Calculated properties

GAM run on LiGaGeSe4 (I-4) finished: conduction-band effective mass = 0.27 m_e
optPBE-vdW run on Zn4Cu3 (I4/mmm) finished: density of states N(E) averaged over approximately E_F ± 0.2 eV = 0.246 states/eV per atom
BEEF-vdW run on Lu3CAs (Cmcm), at the lattice parameters of Sc3CAs finished: density of states N(E) averaged over approximately E_F ± 0.2 eV = 0.709 states/eV per atom
MACE-MPA-0 (machine-learned potential) run on Y2Re2CSi2 (C2/m), external pressure of 6 GPa finished: cell volume per atom = 16 A^3/atom
DFT (LDA) run on Mg3OSe2 (Immm) finished: reciprocal of the direction-averaged inverse hole effective mass = 0.530 m_e, median energy of optical excitations = 6.002 eV
AM05 run on MgIrCuZn (Pmmm) finished: density of states N(E) averaged over approximately E_F ± 0.2 eV = 0.287 states/eV per atom, mean Fermi speed = 6.772 10⁵ m/s
DFT (LDA) run on In3GaSe4 (P3m1), -0.8% uniaxial strain along [11-20] (remark: doubtful: the gap is so narrow that the bands may be inverted) finished: conduction-band effective mass = 0.07 m_e
DFT-HSE06 run on ordered Si0.125Ge0.875 (P-4m2), uniaxial [001] strain of -1.5% finished: computed direct gap E_g,dir = 0.872 eV
PET-OMat-S (machine-learned potential) run on TaIr7 (Fm-3m) finished: heat of formation = -0.3 eV per atom
DFT-PBEsol run on Nb4CrCuB4 (P4/m) finished: heat of formation = -0.6 eV per atom
rev-vdW-DF2 run on Nb2NiAl3 (P63/mmc) finished: density of states N(E) averaged over approximately E_F ± 0.4 eV = 0.499 states/eV per atom
DFT-PBEsol run on SbCr2AlO6 (R3) finished: compression modulus = 193 GPa
DFT (LDA) run on TaV2Nb2Si10 (I4/mmm), external pressure of 2.5 GPa finished: density of states N(E) averaged over approximately E_F ± 0.4 eV = 0.380 states/eV per atom
GFN1-xTB (tight binding) run on PbSi8C (R3m) finished: cell volume per atom = 21 A^3/atom
PET-OMAD-S (machine-learned potential) run on ordered Sn0.5Si2.5C (Pmm2) finished: heat of formation = 0.4 eV per atom
DFT (LDA) run on PbLa2Se3 (P-3m1) (remark: doubtful: it includes the strain energy of another functional's geometry) finished: heat of formation = -1.5 eV per atom
r²SCAN+rVV10 run on FrAgSnCl2F4 (C2) finished: computed direct gap E_g,dir = 2.964 eV
HISS run on Hf3Co6B3Si2Ge (Fmm2), -2.25% (001) biaxial strain finished: density of states N(E) averaged over approximately E_F ± 0.4 eV = 0.223 states/eV per atom, strain energy = 17.03 meV atom⁻¹, half-trace of the in-plane stress tensor (compression negative) = -10.78 GPa
DFT-r2SCAN run on VPt2Al4 (R-3m), [1-100] axis strained by +3%, remaining dimensions unchanged (remark: not the ground state) finished: density of states N(E) averaged over approximately E_F ± 0.4 eV = 0.394 states/eV per atom, maximum spin magnetic moment on a single atom = 2.346 Bohr magnetons, strain energy = 11.91 meV atom⁻¹, uniaxial stress (tension positive) = 7.938 GPa
TM run on WCo4Cu (F-43m) (remark: doubtful: it includes the strain energy of another functional's geometry) finished: heat of formation = 0.1 eV per atom
DFT-r2SCAN run on CoAl6Ge2 (P-6), uniaxial [11-20] strain of -1.5% finished: lattice parameter c = 3.785 Å, density ρ = 4.169 g/cm^3, mean nearest-neighbour distance = 2.441 Å, shortest Co–neighbor distance in the first coordination shell = 2.341 Å, maximum distance from Co to its first-shell neighbors = 2.495 Å, mean ε_trans = 0.484 %
r²SCAN+D3(BJ) run on NbMoWReSe8 (Pmm2), -0.75% biaxial strain in the (010) plane finished: cell volume per atom = 20 A^3/atom
DFT-r2SCAN run on Pb3STeSe (C2/m), +1.2% (100) biaxial strain (remark: doubtful) finished: reciprocal of the direction-averaged inverse hole effective mass = 0.151 m_e
DFT-HSE06 run on ordered Ge1.5Si1.5N4 (R3), -0.75% (0001) biaxial strain finished: computed direct gap E_g,dir = 4.885 eV